Computed values

1. Cu2CdSiTeS3 (110) surface (space group Pmn2_1, No. 31): r2SCAN surface energy per unit area 0.24 J m-2
2. LSO (Lu2SiO5), (11-1)-oriented surface: r2SCAN surface energy per unit area 1.32 J m-2
3. NaCaP (211) surface (space group F-43m, No. 216): r2SCAN surface energy per unit area 0.82 J m-2
4. alpha-CsSb (010) surface: r2SCAN surface energy per unit area 0.16 J m-2
5. MnAl3 (111) surface (space group I4/mmm, No. 139): r2SCAN surface energy per unit area 1.12 J m-2
6. CeCrN2 (014) surface (space group Pnma, No. 62): r2SCAN (remark: may be polar) surface energy per unit area 1.72 J m-2
7. Nb4FeP (112) surface (space group I422, No. 97): r2SCAN surface energy per unit area 2.50 J m-2
8. Y2Ni2Ga7Ge (118) surface (space group I4mm, No. 107), spin polarization neglected: r2SCAN surface energy per unit area 1.13 J m-2
9. Mg2Cr3TiS8 (10-11) surface (space group R-3m, No. 166): r2SCAN surface energy per unit area 0.83 J m-2
10. Y2MgSe4 (111) surface (space group Fd-3m, No. 227): r2SCAN (remark: perhaps lowered by a distortion) surface energy per unit area 0.70 J m-2
11. Cs3Bi (space group Fm-3m), (111) surface: r2SCAN (remark: may be polar) surface energy per unit area 0.23 J m-2
12. t-Na3PS4 (100) surface: r2SCAN surface energy per unit area 0.32 J m-2
13. In2GeS (110) surface (space group I-42d, No. 122): r2SCAN+rVV10 surface energy per unit area 0.62 J m-2
14. elpasolite Cs2NaYF6 (210) surface (space group Fm-3m, No. 225): r2SCAN+rVV10 surface energy per unit area 0.54 J m-2
15. Ni5O4(AsO4)2 (001) surface (space group C2/m, No. 12): r2SCAN surface energy per unit area 1.07 J m-2
16. BaLaMgRuO6 (121) surface (space group I-4, No. 82): r2SCAN surface energy per unit area 1.31 J m-2
17. skutterudite CoAs3 (301) surface, spin polarization neglected: r2SCAN+rVV10 (remark: may be polar) surface energy per unit area 1.60 J m-2
18. FeCo4Ga (0001) surface (space group P3m1, No. 156): r2SCAN surface energy per unit area 2.13 J m-2
19. HCl (221) surface (space group Cmc2_1, No. 36): r2SCAN+rVV10 surface energy per unit area 0.14 J m-2
20. Mg7Al22O40 (001) surface (space group Cm, No. 8): r2SCAN (remark: may be polar) surface energy per unit area 2.85 J m-2
21. Co2RhS4 (110) surface (space group Imma, No. 74): r2SCAN (remark: may be polar) surface energy per unit area 0.93 J m-2
22. CsH2AsO4 (space group Fdd2), (111) surface: r2SCAN+rVV10 surface energy per unit area 0.35 J m-2
23. Rb4As2S5 (space group Cm), (001) surface: r2SCAN surface energy per unit area 0.22 J m-2
24. CdIn2GeN4 (001) surface (space group I-42m, No. 121): r2SCAN (remark: may be polar) surface energy per unit area 1.90 J m-2